Computed values

DFT (r2SCAN) predicts that Ni2PtCuAl2 in P-4m2 (at 5 GPa) has a density of states within about 0.2 eV of the Fermi level of 0.573 states/eV per atom.
DFT (PBE) gives Hf2SrCaO6 in No. 38 a mean electron effective mass of 0.83 electron masses.
PBE+D3(BJ) gives β-gallium(II) sulfide a lattice constant a of 3.587 Å, a lattice constant c of 15.42 Å, a density of 3.936 g/cm³, a mean distance to the nearest neighbour of 2.340 Å, a shortest distance from Ga to its first shell of neighbours of 2.340 Å and a longest distance from Ga to its first shell of neighbours of 2.447 Å. Experimentally, it has a = 3.585 Å (GaS type) and a density of 3.86 g/cm³ (298 K).
GFN1-xTB (tight binding) gives MoW3S4Se4 in No. 6 (under uniaxial strain of -1.5% in the [010] direction) a mean electron effective mass of 0.80 electron masses.
PET-MAD-S 1.6 (machine-learned potential) gives cubic magnesium germanide a formation energy of -0.36 eV per atom. In experiments on it, the formation enthalpy is -115.2 kJ/mol, or -0.398 eV/atom (cubic, 298 K).
rSCAN predicts that SiO2 in P6222 (-0.5% uniaxial strain along [0001]) has a computed band gap of 6.20 eV. In the lab, unstrained SiO2 (quartz, P3121) shows a band gap of 9.0 eV (approximate).
DFT (PBEsol) predicts that Al4CuRh in No. 123 (under 10 GPa pressure) has a density of states within about 0.2 eV of the Fermi level of 0.429 states/eV per atom.
DFT (PBE) gives Ge3SSeTe in P3m1 (-2.25% biaxial strain in the (11-20) plane, other dimensions held) an energy relative to the unstrained cell of 7.127 meV/atom and a mean in-plane stress, positive in tension of -2.251 GPa.